[LAK on r2SCAN geometries] a-InGaO (In:Ga = 1:2), Ga atom (bonded to 4 O; 3.92 Å from the defect) at an O vacancy holding one H (charge +1; as H on metal; the missing O was bonded to 1 In and 2 Ga; nearest metals Ga at 1.7 Å, In at 2.2 Å, Ga at 2.4 Å, In at 3.2 Å and Ga at 3.6 Å) (remark: such values missed their lab check; a learned potential made the glass): ⁷¹Ga NMR quadrupolar coupling parameter C_Q = 18.5 MHz